First-principles data

MnC₁₈N₅H₁₆O₄ (space group P1̄), +4.5% uniaxial strain along [001], other dimensions held / r2SCAN+rVV10 / ⟨dNN⟩ 1.176 Å / minimum distance from O to its nearest neighbors 1.310 Å / d_max from O to its first coordination shell 1.462 Å